Computed values

According to MS-PBEl, tetragonal Ag2CoSnS4 (I-42m) has a net magnetization of 0.4 μB/atom.